Calculated properties

rev-vdW-DF2 run on AlFI3 adsorbed on Al/Rh-terminated RhAl(110) (remark: an adsorbate has partly split; some starts fell apart, so it may be short-lived) finished: max. Al-I bond length (adsorbate) = 3.23 Å